{"compound": "pristine TiN (100) facet", "system": "surface Ti atom (bonded to 5 N, and to O of the adsorbate; 0.2 Å above the adsorbate-free surface's top heavy atom) beside intact adsorbed butanal, coverage 0.86 × 10¹⁴ cm⁻²", "method": "r2SCAN+rVV10", "shortest Ti–N bond [angstrom]": 2.13, "longest Ti–N bond [angstrom]": 2.30, "distance from surface Ti to the bonded O atom of the adsorbate [angstrom]": 1.83}